Q: What does r²SCAN + spin-orbit coupling give for Sr₂AlSbSe₅ (space group Cmc2₁)?
A: The spin-orbit-induced spin splitting in the valence band is 18 meV and the energy separation of the spin-split conduction bands is 5 meV.

Q: What does r²SCAN+rVV10 give for PdTeSe₄ (space group C2/m)?
A: The 4p orbital population per Se atom (occupied states) is 4.2 and the EF-referenced center of mass of the occupied Se 4p partial DOS is -3.54 eV.

Task: estimate the r²SCAN result for Hf₂CrAl₃ (space group R-3m).
Answer: B0 123 GPa

Task: estimate the r²SCAN+U result for Er₂Co(SO₄)₂(TeO₃)₂ (space group P-1).
Answer: 5p orbital population per Te atom (occupied states) 1.9, VBM-referenced center of mass of the occupied Te 5p partial DOS -4.42 eV, 3p orbital population per S atom (occupied states) 1.2, VBM-referenced center of mass of the occupied S 3p partial DOS -7.19 eV, 2p orbital population per O atom (occupied states) 4.9 and VBM-referenced center of mass of the occupied O 2p partial DOS -3.44 eV

Task: estimate the r²SCAN result for Zr₂CoNi₃Si₄ (space group P-4m2).
Answer: 4d orbital population per Zr atom (occupied states) 3.2, EF-referenced center of mass of the occupied Zr 4d partial DOS -2.66 eV, 3d orbital population per Co atom (occupied states) 7.9, EF-referenced center of mass of the occupied Co 3d partial DOS -2.27 eV, 3d orbital population per Ni atom (occupied states) 8.9 and EF-referenced center of mass of the occupied Ni 3d partial DOS -2.90 eV

Q: What does r²SCAN give for Ba₂BiV₃O₁₁ (space group P2₁/c)?
A: The elastic tensor component C11 is 86.7 GPa, the elastic tensor component C12 is 41.4 GPa, the elastic tensor component C13 is 22.8 GPa, the elastic tensor component C22 is 138 GPa, the elastic tensor component C23 is 33.2 GPa and the elastic tensor component C33 is 110 GPa.

Task: estimate the r²SCAN result for Hf₂CoZn (space group P4/mmm).
Answer: largest local spin moment inside an integration sphere 1.55 μB

Q: What does r²SCAN+rVV10 give for SrAs (space group P-6m2)?
A: The main component Vzz of the EFG tensor at As is 33.9 ×10²¹ V/m², the asymmetry parameter of the electric field gradient at As is 0.00, the magnitude of the As quadrupole coupling constant is 255 MHz and the As NQR frequency ν_NQR (highest line) is 127 MHz.

Q: What does r²SCAN give for YbCdGe (space group P-62m)?
A: The 4s orbital population per Ge atom (occupied states) is 1.4, the EF-referenced center of mass of the occupied Ge 4s partial DOS is -8.94 eV, the 4p orbital population per Ge atom (occupied states) is 3.4 and the EF-referenced center of mass of the occupied Ge 4p partial DOS is -2.78 eV.

Task: estimate the r²SCAN result for Mn3Pd20P6 (space group Fm-3m).
Answer: orbital-resolved DOS at EF for Mn 3d (eV⁻¹ per Mn atom) 0.13, orbital-resolved DOS at EF for Pd 4d (eV⁻¹ per Pd atom) 0.19 and orbital-resolved DOS at EF for P 3p (eV⁻¹ per P atom) 0.28

Q: What does r²SCAN+U+rVV10 give for NaCa₂CrCl₈ (space group P2/m)?
A: The energy above the convex hull is 54 meV atom⁻¹ and the calculated density is 2.46 g/cc.

Q: What does r²SCAN give for La2Y3Co2 (space group C2/m)?
A: The dNN(La–Co) is 2.29 angstrom and the dNN(Y–Co) is 2.77 angstrom.